Calculated properties

Crystal; Space group; System; Functional; Remark; Result
monoclinic ZrO2; P21/c; Ti on Zr's site next to interstitial O, charge +1, spin 1/2, about C1 symmetry, nucleus: Zr with 8 O at 2.10 to 2.37 Å, 2.2 Å from the atom with the most spin; r2SCAN on HSE06 geometries; "the isotropic part lacks core polarization; in a test radical the isotropic part was over 25% off the all-electron value"; ⁹¹Zr dipolar hyperfine term T (A∥ = a_iso + 2T) -0.28 MHz
reaction H2* → 2 H* on Al-precovered (14.9 nm⁻²), Al-terminated RuAl(100); -; 1.07 nm² surface supercell; harmonic transition-state theory on optB88-vdW//rev-vdW-DF2; "the same calculation in rev-vdW-DF2 missed its lab check on clean surfaces' barriers; the layer is metastable"; "decadic logarithm of the forward rate coefficient in s⁻¹ at 200 °C 3.8; decadic logarithm of the forward rate coefficient in s⁻¹ at 300 °C 4.8; decadic logarithm of the forward rate coefficient in s⁻¹ at 400 °C 5.6; log10 k_b (s⁻¹ per site, unit coverages) at 300 °C 5.0; log10 of the reactive sticking probability at 300 °C -6.5"